1. low-density a-InGaZnO<sub>4</sub> (ρ = 4.75 g/cm³), Ga atom (bonded to 4 O; 1.97 Å from the defect) at an O vacancy (charge 0; the missing O was bonded to 2 In, 1 Ga and 1 Zn; nearest metals Ga at 2.0 Å, Zn at 2.5 Å, In at 2.6 Å, In at 2.9 Å and Zn at 3.3 Å): r2SCAN meta-GGA (remark: not checked against measurements; a learned potential made the glass; with the core hole its sign may differ) initial-state Ga 1s binding-energy shift (relative to its element's mean in the defect-free film) 0.24 eV, initial-state Ga 1s binding-energy shift (relative to the same atom without the defect) 0.03 eV